isolated Mn atom on 2×1-reconstructed Si(100) with each dimer atom capped by one Cl by rev-vdW-DF2 (remark: the same calculation in r2SCAN+rVV10 missed its lab check on metal adatoms; the adatom is metastable, as it's lower once it enters or rearranges the surface) -> adsorption energy relative to the free atom (negative = bound) -1.448 eV
a single Co adatom on Mo(100) by r²SCAN+rVV10 (remark: this method missed its lab check on metal adatoms; functionals disagree on its spin; the slab's magnetism may be an artefact) -> adsorption energy relative to the free atom (negative = bound) -4.526 eV
individual ruthenium atom adsorbed on the (0001) surface of cobalt under an equibiaxial compressive strain of 1.5% by r²SCAN+rVV10 (remark: this method missed its lab check on metal adatoms) -> adsorption energy relative to the free atom (negative = bound) -4.892 eV
a single Mn adatom on Ag(111) by RPBE (remark: the same calculation in r2SCAN+rVV10 missed its lab check on metal adatoms) -> adsorption energy relative to the free atom (negative = bound) -1.407 eV
a single Ru adatom on bare α-Al2O3(0001) by rev-vdW-DF2 (remark: the same calculation in r2SCAN+rVV10 missed its lab check on metal adatoms; functionals disagree on its spin) -> adsorption energy relative to the free atom (negative = bound) -2.040 eV
single Ru adatom on bare C54-TiSi2(001) by r²SCAN+rVV10 (remark: this method missed its lab check on metal adatoms; the adatom is metastable, as it's lower once it enters or rearranges the surface; the thin slab distorts; the surface is metastable, as it has a lower form) -> adsorption energy relative to the free atom (negative = bound) -6.265 eV
P_1 on clean TiN(100) by r²SCAN+rVV10 (remark: not checked against measurements; the program warned about an electronic state) -> adsorption energy relative to the free atom (negative = bound) -3.767 eV
single Cu adatom on W(110) with 0.25 ML Cr substituted into the top layer by r²SCAN+rVV10 (remark: this method missed its lab check on metal adatoms; the slab's magnetism may be an artefact; the added element's arrangement is assumed) -> adsorption energy relative to the free atom (negative = bound) -3.972 eV
single Ag atom adsorbed on the Cu(100) surface at a biaxial tensile strain of 1.5% by PBEsol (remark: the same calculation in r2SCAN+rVV10 missed its lab check on metal adatoms) -> adsorption energy relative to the free atom (negative = bound) -2.795 eV
individual copper atom adsorbed on the (111) surface of iridium under an equibiaxial compressive strain of 1.5% by RPBE (remark: the same calculation in r2SCAN+rVV10 missed its lab check on metal adatoms) -> adsorption energy relative to the free atom (negative = bound) -2.717 eV
single tin adatom on the clean tantalum-terminated (0001) surface of θ-TaN by r²SCAN+rVV10 (remark: this method missed its lab check on metal adatoms; the program warned about an electronic state; the slab's magnetism may be an artefact) -> adsorption energy relative to the free atom (negative = bound) -4.743 eV
individual Mo atom on the (0001) surface of Os by PBEsol (remark: the same calculation in r2SCAN+rVV10 missed its lab check on metal adatoms) -> adsorption energy relative to the free atom (negative = bound) -6.250 eV
single adsorbed Ru atom on Ru(0001) surface-alloyed with Mo to 25% of the top layer by r²SCAN+rVV10 (remark: this method missed its lab check on metal adatoms; the added element's arrangement is assumed) -> adsorption energy relative to the free atom (negative = bound) -5.422 eV
single W adatom on Ta(110) with 0.25 ML Co substituted into the top layer by PBEsol (remark: the same calculation in r2SCAN+rVV10 missed its lab check on metal adatoms; the adatom is metastable, as it's lower once it enters or rearranges the surface; the added element's arrangement is assumed) -> adsorption energy relative to the free atom (negative = bound) -7.681 eV
individual Ta atom on the (111) surface of Pt by PBEsol (remark: the same calculation in r2SCAN+rVV10 missed its lab check on metal adatoms) -> adsorption energy relative to the free atom (negative = bound) -8.718 eV
single adsorbed Rh atom on Rh(111) surface-alloyed with Ni to 25% of the top layer by PBEsol (remark: the same calculation in r2SCAN+rVV10 missed its lab check on metal adatoms; functionals disagree on its spin; the added element's arrangement is assumed) -> adsorption energy relative to the free atom (negative = bound) -5.087 eV
Co_1 on clean AlN(101̄0) by HSE06+D3(BJ)//r²SCAN+rVV10 (remark: the same calculation in r2SCAN+rVV10 missed its lab check on metal adatoms; functionals disagree on its spin) -> adsorption energy relative to the free atom (negative = bound) -2.346 eV
Ir_1 on clean InAs(110) by rev-vdW-DF2 (remark: the same calculation in r2SCAN+rVV10 missed its lab check on metal adatoms; the adatom is metastable, as it's lower once it enters or rearranges the surface; it lies within the top layers, so is no ordinary adatom) -> adsorption energy relative to the free atom (negative = bound) -5.284 eV
a single Cu adatom on bare α-quartz SiO2(0001), closed by siloxane bridges by r²SCAN+rVV10 (remark: this method missed its lab check on metal adatoms) -> adsorption energy relative to the free atom (negative = bound) -0.259 eV
Co/W₂N(001) (single adatom, clean surface, tetragonal β-Mo₂N structure type) by rev-vdW-DF2 (remark: the same calculation in r2SCAN+rVV10 missed its lab check on metal adatoms; the adatom is metastable, as it's lower once it enters or rearranges the surface; the surface is metastable, as it has a lower form) -> adsorption energy relative to the free atom (negative = bound) -4.502 eV
individual Au atom on the (111) surface of Pd by RPBE (remark: the same calculation in r2SCAN+rVV10 missed its lab check on metal adatoms; the slab's magnetism may be an artefact) -> adsorption energy relative to the free atom (negative = bound) -2.239 eV
C_1 on clean TiC(100) by RPBE (remark: not checked against measurements) -> adsorption energy relative to the free atom (negative = bound) -6.411 eV
a single Co adatom on 4H-SiC(0001), with one H on each top Si atom by rev-vdW-DF2 (remark: the same calculation in r2SCAN+rVV10 missed its lab check on metal adatoms) -> adsorption energy relative to the free atom (negative = bound) -2.660 eV
Al monomer on Al(100) by PBEsol (remark: the same calculation in r2SCAN+rVV10 missed its lab check on metal adatoms) -> adsorption energy relative to the free atom (negative = bound) -3.303 eV